First-principles data

Ti₃SiC₂ (0001)/Ag (111) by r²SCAN+rVV10 -> work of separation (WoS) 3.27 J/m2, shortest interatomic distance across the interface 2.63 Å, contact potential difference Φ(Ti₃SiC₂) − Φ(Ag) 0.362 eV
WSi2N4 on WTe2 by r²SCAN+rVV10 -> adhesion energy 19.2 meV/Å², interlayer distance 3.62 Å, interfacial dipole shift -0.136 eV
As₂Te₃ (100)/BaSnO₃ (100) heterojunction by r²SCAN+rVV10 with HSE06 band edges -> VBO (As₂Te₃ relative to BaSnO₃) 1.30 eV, CBO (As₂Te₃ relative to BaSnO₃) -0.616 eV
AgLaOS (001)/rhombohedral BaTiO₃ (112̄0) heterojunction by r²SCAN+rVV10 with HSE06 band edges -> VBO (AgLaOS relative to BaTiO₃) 2.35 eV, CBO (AgLaOS relative to BaTiO₃) 1.08 eV